rVV10 run on Se1 Ta2 (P4/nmm, tetragonal), under uniaxial strain of +2.4% in the [100] direction, other dimensions fixed finished: lowest Γ-point phonon frequency excluding acoustic modes (imaginary reported as negative) = 42.74 cm⁻¹